* the reaction Mo(N(CH3)2)3(NH)* → Mo(N(CH3)2)2(NH)* + N(CH3)2* on Mo/N-terminated β-Mo2N(001): rev-vdW-DF2 (remark: this method missed its lab check) activation barrier from the adsorbed reactant 0.87 eV
* the reaction Ru(acac)2(CO)2* → Ru(acac)(CO)2* + acac* on Ru(10-15) precovered with 5.9 Al per nm², 1.69 nm² cell, acac: acetylacetonate: rev-vdW-DF2 (remark: this method missed its lab check on clean surfaces' barriers; the barrier may be too high, as the path starts above the reactants' lowest state; an earlier saddle may be higher) activation barrier from the adsorbed reactant 0.50 eV, energy of the transition state relative to the gas-phase reactant -4.03 eV
* elementary step CH3CCHCCH* + * → CH2CCHCCH* + H* on NiAl(100) with Al termination: rev-vdW-DF2 (remark: this method missed its lab check) activation barrier from the adsorbed reactant 0.89 eV
* the reaction Al(N(CH3)2)2Cl* → Al(N(CH3)2)Cl* + N(CH3)2* on Al-terminated D023-ZrAl3(110): r²SCAN+rVV10//rev-vdW-DF2 (remark: the same calculation in rev-vdW-DF2 missed its lab check) activation barrier from the adsorbed reactant 0.73 eV, energy of the transition state relative to the gas-phase reactant -2.46 eV
* the reaction Ir(EtCp)(chd)* → Ir(cyclo[CH2CHCHCHCHCH])(EtCp)* + H* on Ir(211) precovered with 7.7 CO per nm², 1.82 nm² cell, chd: 1,3-cyclohexadiene: rev-vdW-DF2 (remark: this method missed its lab check on clean surfaces' barriers; an adsorbate's ring lies on the surface, and has nearly left its metal) activation barrier from the adsorbed reactant 0.44 eV
* SiCl3–Cl bond-breaking step SiCl4* → SiCl3* + Cl* on Si-terminated CoSi2(111) with 3.6 CO nm⁻² preadsorbed, 1.12 nm² cell: RPBE//rev-vdW-DF2 (remark: the reactant is unbound in this method, so this means little) activation barrier from the adsorbed reactant 1.68 eV
* reaction Al(C2H5)2(Cp)* → Al(C2H5)(Cp)* + C2H5* on Al/Cu-terminated θ-CuAl2(101): rev-vdW-DF2 (remark: this method missed its lab check) activation barrier from the adsorbed reactant 0.43 eV, energy of the transition state relative to the gas-phase reactant -0.92 eV
* reaction Rh(EtCp)(chd)* → Rh(cyclo[CH2CHCHCHCHCH])(EtCp)* + H* on Rh(111) precovered with 10.2 H per nm², 1.57 nm² cell, chd: 1,3-cyclohexadiene: optB88-vdW//rev-vdW-DF2 (remark: the same calculation in rev-vdW-DF2 missed its lab check on clean surfaces' barriers) activation barrier from the adsorbed reactant 0.76 eV, energy of the transition state less that on the clean surface, both relative to the gas 0.14 eV
* reaction ScCp3* → Sc(cyclo[CCHCHCHCH])Cp2* + H* on Al/Sc-terminated Al3Sc(111) precovered with 2.5 (Cp) per nm², 2.03 nm² cell: RPBE//rev-vdW-DF2 (remark: the surface itself rearranges; an adsorbed state may be short-lived; only an estimate, as no saddle converged; the reactant is unbound in this method, so this means little) activation barrier from the adsorbed reactant 1.18 eV
* MoOF4* → MoF4* + O* on Mo(110) precovered with 10.7 O/nm², 1.12 nm² cell: r²SCAN+rVV10//rev-vdW-DF2 (remark: the same calculation in rev-vdW-DF2 missed its lab check on clean surfaces' barriers; the layer rearranges into a higher form than its reference, and a lower one may exist; an adsorbed state may be short-lived; the layer has a lower arrangement that the search missed) activation barrier from the adsorbed reactant 0.87 eV
* the reaction TaH2Cp2* → TaHCp2* + H* on N-terminated ε-TaN(10-11): r²SCAN+rVV10//rev-vdW-DF2 (remark: the same calculation in rev-vdW-DF2 missed its lab check; an adsorbate's ring lies on the surface, and has nearly left its metal) activation barrier from the adsorbed reactant 0.28 eV
* reaction Al(dmap)Cl2* → Al(dmap)Cl* + Cl* on Al/Cu-terminated η2-CuAl(001) (axes b < c < a), dmap: 1-dimethylamino-2-propoxide: optB88-vdW//rev-vdW-DF2 (remark: the same calculation in rev-vdW-DF2 missed its lab check) activation barrier from the adsorbed reactant 0.15 eV, energy of the transition state relative to the gas-phase reactant -1.96 eV
* cyclo[CH(SiI2)CHCHCHCH](a) → Cp(a) + SiI2(a) step on a Ti5Si3(0001) slab with mixed Si–Ti termination: rev-vdW-DF2 (remark: this method missed its lab check; the surface itself rearranges; the program warned about an electronic state) activation barrier from the adsorbed reactant 0.89 eV
* the reaction Al(EtCp)(CH3)2* → Al(CH3)2* + (EtCp)* on Al/Co-terminated CoAl(110): r²SCAN+rVV10//rev-vdW-DF2 (remark: the same calculation in rev-vdW-DF2 missed its lab check; an adsorbate's ring lies on the surface, and has nearly left its metal; the energy of spin polarization is rev-vdW-DF2's; only an estimate, as no saddle converged; the slab's lower magnetic state isn't used) activation barrier from the adsorbed reactant 0.33 eV
* CH3NCH* dissociation to CH3N* + CH* on Ni2Al3(10-11)-Al: RPBE//rev-vdW-DF2 activation barrier from the adsorbed reactant 1.45 eV
* reaction Ni(tmeda)(CH3)Cl* → Ni(tmeda)Cl* + CH3* on Ni(111), tmeda: tetramethylethylenediamine: RPBE//rev-vdW-DF2 (remark: the barrier may be far too high, as the path may not begin at the reactant's lowest pose; the saddle is mainly another motion than the bond's breaking; further bonds break past the saddle) activation barrier from the adsorbed reactant 0.69 eV